Q: What does r²SCAN give for CrRu₂ in C2/m ((001) plane strained biaxially by +2.4%)?
A: The lattice parameter a is 9.832 Å, the unit-cell parameter b is 2.733 Å, the lattice constant c is 6.144 Å, the calculated density is 10.60 g/cc, the mean distance to the closest neighbouring atom is 2.555 Å and the shortest Ru nearest-neighbour distance is 2.555 Å.

Task: estimate the r²SCAN result for lanthanum yttrium oxide in Imma.
Answer: atomic volume 15 Å3/atom

Task: estimate the MACE-MPA-0 (machine-learned potential) result for ordered Ta₀.₅Nb₀.₅Pd₂ in Cmmm ((001) plane strained biaxially by +2%).
Answer: energy relative to the unstrained structure 16.78 meV per atom and average in-plane stress (σxx + σyy)/2 (tensile > 0) 7.857 GPa

Task: estimate the PBEsol+DMFT result for Ca₂CuFeO₃Se in P4/nmm.
Answer: largest long-lived d-shell local moment in the paramagnetic state 4.597 Bohr magnetons and max. instantaneous d moment 4.635 Bohr magnetons

Q: What does r²SCAN+D3(BJ) give for LaScH₂ClI₃ in P3m1 (remark: doubtful)?
A: The electron band mass is 1.75 mₑ.

Q: What does GGA-PBEsol give for HfTa₂VO₈ in C222 (under 6 GPa pressure)?
A: The mean density of states in a window of roughly ±0.4 eV centred on EF is 0.339 states/eV per atom, the spin polarization P close to the Fermi level is 80.64 % and the highest spin moment of any atom is 2.110 Bohr magnetons.

Task: estimate the r²SCAN+rVV10 result for SrZn₇O₈ in P3m1 (using the CaZn₇O₈ cell parameters).
Answer: calculated minimum direct band gap 1.411 eV

Task: estimate the SCAN result for ZrVMoN₃ in I4mm (remark: doubtful: it includes the strain energy of another functional's geometry).
Answer: formation energy per atom -1.1 eV per atom